[DFT (PBEsol)] hexagonal Ta₅Ti (P-6m2): volume = 17.7 Å³ per atom
[DFT (PBEsol)] rhombohedral La₂Rh₃Hg (R-3m): volume = 19.5 Å³ per atom
[DFT (PBEsol)] monoclinic V₇W₂Mo₂ (C2/m): volume = 13.8 Å³ per atom
[DFT (r2SCAN)] Y4Ag4TeSe7 (P3m1): volume = 24.7 Å³ per atom